* AgAlSe2 (silver aluminium selenide) (No. 156), -1.5% uniaxial deformation along [1-100]: HSE06 hybrid DFT calculated min. direct gap 1.960 eV, E_strained − E_unstrained 1.304 meV per atom, uniaxial stress (tension positive) -1.332 GPa [expt.: unstrained AgAlSe2 (chalcopyrite, I-42d): band gap = 2.55 eV]